Crystal  System  Functional  Remark  Reaction energy (each species adsorbed separately) [eV]
the reaction (CH3)3CNH2* → CH3C(CH2)(CH3)NH2* + H* on Ru(0001)  -  r2SCAN+rVV10//rev-vdW-DF2  not checked against measurements  -0.42
decomposition of surface-bound SiH4 to surface-bound SiH3 and H on Mo(110) with 2.9 coadsorbed (CH3)3CN per nm²  slab area 1.75 × 10⁻¹⁴ cm² per cell  r2SCAN+rVV10//rev-vdW-DF2  not checked against measurements; it may split as it lands; an adsorbed state may be short-lived  -0.45